{"compound": "TlZnCl3", "space_group": "C2/m, No. 12", "system": "(001) surface, 19.4 Å slab", "method": "r²SCAN+SOC", "remark": "doubtful: it includes the strain energy of another functional's geometry", "surface energy [J/m^2]": 0.1}
{"compound": "Zr2Ni2Si3", "space_group": "P21/m, No. 11", "method": "r²SCAN+SOC", "electronic density of states near the Fermi level (within about 0.4 eV) [states/eV per atom]": 0.432}
{"compound": "InGa6As7", "space_group": "R3m, No. 160", "system": "neutral Ga-site vacancy (site 1 of 6), 42-atom supercell", "method": "r2SCAN", "average outward breathing displacement of the defect's nearest neighbours [Å]": -0.177, "maximum atomic displacement in the host lattice [Å]": 0.202}
{"compound": "BaCdOS", "space_group": "P63mc, No. 186", "system": "(11-20) surface, 6.3 Å slab", "method": "PBEsol", "surface energy [J/m^2]": 0.6}
{"compound": "Sc2CF2", "space_group": "R-3m", "method": "vdW-DF2", "remark": "doubtful: it includes the strain energy of another functional's geometry", "formation energy per atom [eV per atom]": -2.8}
{"compound": "AgCu15Al4", "space_group": "P4/mmm, No. 123", "method": "HSE06", "incompressibility [GPa]": 126}
{"compound": "IrAl3", "space_group": "P63/mmc, No. 194", "system": "Hg incorporated on the Al sublattice (3-fold site), doped with 1.85% mercury", "method": "PBEsol", "electronic density of states near the Fermi level (within about 0.4 eV) [states/eV per atom]": 0.213}
{"compound": "CaPd4Ge2", "space_group": "P42/mnm, No. 136", "system": "(001) surface, 9.6 Å slab", "method": "r2SCAN", "surface energy [J/m^2]": 1.4}
{"compound": "Rh2Co3Ni", "space_group": "P3m1, No. 156", "system": "(11-20) surface, 5.1 Å slab", "method": "PBEsol", "average distance from each atom to its closest neighbor [Å]": 2.385, "distance between the top and bottom atomic planes of the slab [Å]": 3.969, "separation of the closest pair of atoms [Å]": 2.324}
{"compound": "Ir3RhAl6", "space_group": "P3m1, No. 156", "system": "neutral Al-site vacancy (site 3 of 6), 30-atom supercell", "method": "PBEsol", "electronic density of states near the Fermi level (within about 0.4 eV) [states/eV per atom]": 0.430}
{"compound": "Mg3Sc2SiO8", "space_group": "Cm, No. 8", "method": "MS-B86bl", "calculated width of the largest electronic gap close to EF [eV]": 4.379, "calculated E_LUMO − E_HOMO [eV]": 4.379}
{"compound": "Ca2MgO3", "space_group": "Immm", "system": "(001) surface, 9.8 Å film", "method": "HSEsol", "remark": "doubtful: it includes the strain energy of another functional's geometry", "surface energy [J/m^2]": 1.6}
{"compound": "CaSi3", "space_group": "I4/mmm, No. 139", "system": "Al incorporated on the Si sublattice (site 2 of 2), sublattice concentration 1/48", "method": "LDA", "electronic density of states near the Fermi level (within about 0.4 eV) [states/eV per atom]": 0.343}
{"compound": "Ti8C5", "space_group": "R-3m, No. 166", "system": "Ge incorporated on the C sublattice (site 3 of 3), sublattice concentration 1/10", "method": "r2SCAN", "substitutional energy [eV]": 4.3}
{"compound": "FeCo5", "space_group": "P-62m", "method": "PBEsol+DMFT", "largest screened d-shell local moment in the paramagnetic phase [μB]": 1.435, "largest equal-time local magnetic moment of any d shell [μB]": 2.237, "quasiparticle mass enhancement 1/Z": 2.148}
{"compound": "RuPt5Pd4", "space_group": "P4/mmm, No. 123", "method": "HSE06", "electronic density of states near the Fermi level (within about 0.2 eV) [states/eV per atom]": 1.144}
{"compound": "Cu3Al", "space_group": "P3m1, No. 156", "system": "Ga incorporated on the Al sublattice (site 1 of 2), doped with 12.5% gallium", "method": "PBEsol", "remark": "doubtful: the k-mesh, or the interpolation on it, may be too coarse", "electronic density of states near the Fermi level (within about 0.4 eV) [states/eV per atom]": 0.295}
{"compound": "ThSi2-type USi2", "system": "(100) surface, 5.8 Å slab", "method": "HSE06", "remark": "doubtful: it includes the strain energy of another functional's geometry", "surface energy [J/m^2]": 1.7}
{"compound": "CdI2-type SiS2", "space_group": "P-3m1", "system": "Mn substituting for Si, 1 in 9", "method": "LDA", "net μ_spin per cell [μB]": 3, "highest spin moment of any atom [μB]": 2.697}
{"compound": "Ta3NbW8", "space_group": "P3m1", "system": "neutral W vacancy (site 2 of 8), 36-atom cell, from the pure elements", "method": "rev-vdW-DF2", "remark": "doubtful: it includes the strain energy of another functional's geometry", "energy of formation [eV]": 4.7}
{"compound": "TiWGe4", "space_group": "F222, No. 22", "method": "BEEF-vdW", "electronic density of states near the Fermi level (within about 0.2 eV) [states/eV per atom]": 0.409}
{"compound": "Ni2MnIn", "space_group": "Fm-3m, No. 225", "system": "(110) surface, 8.4 Å slab", "method": "PBEsol", "calculated energy band gap [eV]": 0.0}
{"compound": "stannite Cu2CdGeTe4", "system": "As incorporated on the Te sublattice, sublattice concentration 1/16", "method": "r2SCAN", "substitutional energy [eV]": 0.6}
{"compound": "BaSrAg2Sb2", "space_group": "P-3m1", "system": "As substituting for Sb, 1 in 8", "method": "PBEsol", "substitutional energy [eV]": 0.0}